Simulation summary

Formula	System	Method	Remark	Transition-state energy (relative to the separated reactants) [eV]	Activation barrier (from the adsorbed state) [eV]
amorphous SiO2 with 4.1 OH per nm²	reaction [C4H7O2]* + HfCp(NMe2)3 → NMe2* + [C4H7O2]Hf(C5H5)(NMe2)2 (HfCp(NMe2)3 = (cyclopentadienyl)tris(dimethylamido)hafnium) at a full inhibitor layer of butanoic acid (bound by nPrCOOH + OH* → C4H7O2* + H2O; 3.4 per nm²), less one molecule per cell,, 1.45 nm² cell	optB88-vdW//r2SCAN+rVV10	not checked against measurements; a higher saddle may lie on the way; an unconfirmed saddle; one patch of a glass that a learned potential made; the slab has a lower form	0.24	1.79